Computed values

mBEEF run on Pt, film, in (10-10) orientation,, roughly 10 Å in thickness, outermost Pt sites occupied by Ag finished: work function Φ = 4.9 eV
HSE06 run on CsBiSSe (R3m, no. 160) finished: effective mass of electrons = 0.22 m₀
HSE06 run on ordered Ta0.1875Nb0.8125 (Amm2, no. 38), substitutional Sc on the Ta site (next to 6 Nb and 2 Ta), 1-in-6 replacement finished: electronic density of states near the Fermi level (within about 0.4 eV) = 1.125 states/eV per atom
PBEsol run on Ru3PtAl4 (Pmmm, no. 47), substitutional Ge on the Al site (next to 6 Al, 2 Pt and 6 Ru), 1-in-16 replacement finished: electronic density of states near the Fermi level (within about 0.4 eV) = 0.479 states/eV per atom
r²SCAN run on Ba2MgAu (P4/mmm) finished: electronic density of states near the Fermi level (within about 0.2 eV) = 1.061 states/eV per atom
r²SCAN+rVV10 run on Mn2AlO6 (10-10) surface (P-31m, no. 162), film 16.3 angstroms in thickness finished: net magnetic moment μ = 0.6 μB/atom
r²SCAN+rVV10 run on Pd2Ag7 (P-62m, no. 189) finished: electronic density of states near the Fermi level (within about 0.4 eV) = 0.280 states/eV per atom
vdW-DF3-opt1 run on Ag2TcI6 (R-3) finished: electronic density of states near the Fermi level (within about 0.2 eV) = 1.010 states/eV per atom
r²SCAN run on NbCuTe2 (P21/m), (001) surface, 20.6 Å film finished: electronic density of states near the Fermi level (within about 0.2 eV) = 0.286 states/eV per atom
r²SCAN run on K2MgSnTe4 (100) surface (I-42m, no. 121), film 12.8 angstroms in thickness finished: CBM depth below vacuum = 4.2 eV
r²SCAN run on ZrTa2Nb3 (110) surface (P4/mmm, no. 123), film 7.0 angstroms in thickness finished: electronic density of states near the Fermi level (within about 0.2 eV) = 1.306 states/eV per atom
HSE06 run on ScAg2In4 (P4/mmm, no. 123), substitutional Cd on the In site, 1-in-16 replacement finished: electronic density of states near the Fermi level (within about 0.4 eV) = 0.320 states/eV per atom
PBEsol run on γ′-Cu3Al, substitutional Bi on the Al site, 1-in-8 replacement (remark: doubtful: two programs disagree under PBEsol) finished: substitution energy E_sub = 2.2 eV
HSE06 run on Ti4NiAg (P4/mmm, no. 123) finished: atomic volume = 16 A^3/atom
PBEsol run on TiMo (Pmmn), (010) surface, 4.4 Å film finished: work function Φ = 4.5 eV
HSE06 run on IrCuZnGa (100) surface (I-4m2, no. 119), film 9.5 angstroms in thickness finished: work function Φ = 4.4 eV
HSE06 run on Mn2Hf2ZrS8 (C2, no. 5) finished: maximum local spin moment = 4.498 Bohr magnetons, Mn2Zr3S8–Mn2Hf3S8 mixing energy (C2/m endmembers as reference) = -0.933 meV/atom
PBEsol run on Co4Ni3 (0001) surface (P63/m, no. 176), film 5.9 angstroms in thickness finished: surface energy = 2.4 J/m2
HSE06 run on Mg2Hg2SeS3 (Pm) finished: calculated bandgap energy = 1.8 eV
BEEF-vdW run on NbWB (Cmcm, no. 63) finished: electronic density of states near the Fermi level (within about 0.2 eV) = 0.326 states/eV per atom
LDA run on PbGe2Br6 (C2/m), sheet, 3 layers finished: effective mass of electrons = 0.28 m₀
SOGGA run on ordered Sn0.5Ge0.5 (R3m, no. 160), neutral Ge vacancy (site 1 of 4), 32-atom simulation cell, Sn-rich chemical potentials (remark: doubtful: it includes the strain energy of another functional's geometry) finished: defect formation energy = 1.7 eV
N12 run on Sc3ZnAl2 (101) surface (P4/mmm, no. 123), film 12.5 angstroms in thickness finished: calculated bandgap energy = 0.0 eV
RS-DDH run on Zn4HfSnO8 (P2/m, no. 10), substitutional N on the O site (next to 2 Sn and 2 Zn), 1-in-16 replacement finished: calculated electronic gap between occupied and empty levels = 2.189 eV, total magnetic moment per cell = 1 Bohr magnetons, maximum local spin moment = 0.515 Bohr magnetons